HSE06 run on F on O's site in amorphous In-Ga-Zn oxide (In:Ga:Zn = 3:1:1) (remark: a learned potential made the glass; not checked against measurements; the sites that gave a value needn't be typical; some of the neutral vacancies are shallow in r2SCAN, and may ionise in a larger cell) finished: standard deviation over sites of the Fermi level, counted upwards from the conduction band minimum, at which the ion takes two electrons and parts into a neutral O vacancy and a distant ion (charge +1) = 0.31 eV